Within DFT-PBEsol, diffusion of the Au_Nb-Vac_Nb complex in columbium in Im-3m, #229 (path: the lowest for long-range travel) (remark: this method makes the host too soft in shear; an unconfirmed saddle; this method missed its lab check) is found to have a slope of the migration barrier with tensile biaxial strain in the (110) plane (minimum over orientations) of -57 meV/%, a slope of the migration barrier with tensile biaxial strain in the (110) plane (maximum over orientations) of 48 meV/% and a slope of the migration barrier with tensile strain under uniaxial stress along [100] of -3 meV/%.